Computed values

NiPtFe, (100) film, about 8 Å thick (on the ordered crystal's own axes)
functional: optB86b-vdW
work function: 5.23 eV

CuCoRu(10-10) slab [P-3m1], 4.5 Å film
functional: HSE
remark: doubtful: the run may have ended in a false, metastable or unconverged electronic or spin state
work function: 4.39 eV

PdY2As2(10-10) slab [P6_3mc], 11.0 Å film
functional: GGA-PBEsol
work function: 3.51 eV

CuAu3Mg2(010) slab [Cmmm], 20.2 Å film
functional: MS-B86bl
work function: 4.19 eV

Cu5Ag2(10-11) slab [R-3m], 11.5 Å film
functional: GGA-PBEsol
work function: 4.59 eV

Sc6Sb3AsSe2(010) slab [C2/m], 5.9 Å film
functional: vdW-DF-cx
work function: 3.63 eV

Cu3Ag5(100) slab [I4mm], 9.9 Å film
functional: GGA-PBEsol
work function: 4.41 eV

In2Ni2Sr, (001) film, about 10 Å thick (on the ordered crystal's own axes), with Al for the outermost In
functional: GGA-PBEsol
work function: 4.06 eV

ZnRhScMg(110) slab [F-43m], 6.8 Å film
functional: r²SCAN
work function: 3.95 eV

RhAl2 [P-62m], (10-10) surface, 6.1 Å film
functional: MVS
work function: 4.63 eV

Al4RhIr2Ti(11-20) slab [R-3m], 6.4 Å film
functional: HSE
remark: not the ground state
work function: 4.80 eV

Pd2CaGeSi(100) slab [I4mm], 6.3 Å film
functional: HSEsol+SOC
work function: 3.94 eV